trigonal calcium zinc oxide (Ca2ZnO3) (P-3m1)
functional: LDA
electron band mass: 0.38 m0

post-perovskite magnesium metagermanate, +1% biaxial strain in the (001) plane, other dimensions held
functional: TASK
electron band mass: 0.35 m0

delafossite CuGaO2 (R-3m), +0.75% uniaxial strain along [11-20]
functional: HSE06
electron band mass: 0.46 m0

orthorhombic cadmium aluminum oxide (Imma)
functional: LDA
electron band mass: 0.29 m0

monoclinic In2Te2ClBr (Cm)
functional: vdW-DF-cx
electron band mass: 0.38 m0

S (C2/c), at 4 GPa
functional: rev-vdW-DF2
electron band mass: 0.69 m0

orthorhombic ordered Hf0.75Zr0.25O2 (Cmmm)
functional: PBEsol
remark: doubtful
electron band mass: 0.89 m0

tetragonal SnSi5C6 (P-4m2)
functional: r2SCAN
remark: doubtful
electron band mass: 0.29 m0